Calculated properties

Ti<sub>5</sub>Si<sub>2</sub>Bi (space group Fmmm, No. 69), Al substitutional on Si (Al<sub>Si</sub>), 1 in 8
functional: r²SCAN
electronic DOS in a window of about ±0.4 eV centered on the Fermi energy: 0.999 states/eV per atom

Pd<sub>3</sub>Pt<sub>5</sub>Si<sub>2</sub>Ge<sub>6</sub> (space group Pm, No. 6), neutral Pd-on-Pt antisite (Pd<sub>Pt</sub>) (next to 5 Ge, 2 Pd, 2 Pt and 1 Si), 32-atom cell
functional: HSE
electronic DOS in a window of about ±0.4 eV centered on the Fermi energy: 0.226 states/eV per atom

Nb<sub>3</sub>Ir (space group Pm-3n, No. 223), Zr substitutional on Ir (Zr<sub>Ir</sub>), 1 in 8
functional: r2SCAN+SOC
electronic DOS in a window of about ±0.4 eV centered on the Fermi energy: 0.740 states/eV per atom

Ti<sub>5</sub>O (space group C2/c, No. 15), neutral Ti vacancy defect (Vac<sub>Ti</sub>) (site 2 of 3), 36-atom cell
functional: GGA-PBEsol
electronic DOS in a window of about ±0.4 eV centered on the Fermi energy: 0.915 states/eV per atom

WTiSi3C5 (space group P3m1), neutral Si vacancy (site 3 of 3), 40-atom cell
functional: HSE
electronic DOS in a window of about ±0.4 eV centered on the Fermi energy: 0.207 states/eV per atom

WAl<sub>5</sub> (space group P6<sub>3</sub>22, No. 182), Ru substitutional on W (Ru<sub>W</sub>), 1 in 6
functional: r²SCAN
electronic DOS in a window of about ±0.4 eV centered on the Fermi energy: 0.212 states/eV per atom

MgScRhIn3 (space group Pmma), Hf substituting for Sc, 1 in 4
functional: HSE
electronic DOS in a window of about ±0.4 eV centered on the Fermi energy: 0.234 states/eV per atom

Zr2CuTe4 (space group I41/amd), Li substituting for Cu, 1 in 4
functional: HSE
remark: doubtful: this method may have relaxed the cell to another structure than the given one
electronic DOS in a window of about ±0.4 eV centered on the Fermi energy: 0.286 states/eV per atom

Co<sub>3</sub>Ni<sub>7</sub> (space group C2/m, No. 12), neutral Ni vacancy defect (Vac<sub>Ni</sub>) (site 4 of 4), 30-atom cell
functional: GGA-PBEsol
electronic DOS in a window of about ±0.4 eV centered on the Fermi energy: 1.258 states/eV per atom
spin polarisation in the vicinity of the Fermi level: -69.66 %
net μ<sub>spin</sub> per cell: 28.44 μ_B
max. atomic spin moment m<sub>s</sub>: 1.823 μ_B

Y<sub>2</sub>PdGa (space group Fm-3m, No. 225), Hf substitutional on Y (Hf<sub>Y</sub>), 1 in 16
functional: GGA-PBEsol
electronic DOS in a window of about ±0.4 eV centered on the Fermi energy: 0.676 states/eV per atom

Zr5Sn3P (space group P63/mcm), As substituting for P, 1 in 4
functional: GGA-PBEsol
electronic DOS in a window of about ±0.4 eV centered on the Fermi energy: 0.506 states/eV per atom

Ta<sub>2</sub>Ni<sub>3</sub>Rh (space group Amm2, No. 38)
functional: GGA-PBEsol
electronic DOS in a window of about ±0.4 eV centered on the Fermi energy: 0.576 states/eV per atom

Rh<sub>8</sub>ScSn<sub>15</sub> (space group Imm2, No. 44)
functional: r²SCAN
electronic DOS in a window of about ±0.4 eV centered on the Fermi energy: 0.367 states/eV per atom

Cr<sub>3</sub>Al (space group Pm-3n, No. 223)
functional: r2SCAN+rVV10
electronic DOS in a window of about ±0.4 eV centered on the Fermi energy: 0.643 states/eV per atom

Cu5S4 (space group I-42m), neutral Cu vacancy (site 2 of 3), 36-atom cell
functional: optPBE-vdW
electronic DOS in a window of about ±0.4 eV centered on the Fermi energy: 0.682 states/eV per atom

Sc2Pd2Ag (space group P4/mbm), Fe substituting for Pd, 1 in 12
functional: r²SCAN
electronic DOS in a window of about ±0.4 eV centered on the Fermi energy: 0.634 states/eV per atom